We ran r²SCAN on HSE06 geometries on Y replacing Al complexed with interstitial H in aluminum nitride (charge 0, spin 1/2, about Cs symmetry, nucleus: Al with 4 N at 1.88 to 1.89 Å, 3.9 Å from the atom with the most spin, mean of 2 alike) (remark: this charge is never the stable one) and found that its ²⁷Al nuclear quadrupole coupling constant (NQCC) is 1.60 MHz and its spin-up minus spin-down electron count in the atom's Voronoi cell is 0.015 electrons. We ran DD-PBE0 on HSE06 geometries on N replacing O complexed with Zn replacing Al in α-alumina (charge +1, spin 1/2, about C1 symmetry, nucleus: Al with 6 O at 1.83 to 1.99 Å, 2.87 Å from the atom with the most spin) (remark: this charge is never the stable one) and found that its ²⁷Al nuclear quadrupole coupling constant (NQCC) is 5.25 MHz and its spin-up minus spin-down electron count in the atom's Voronoi cell is 0.007 electrons.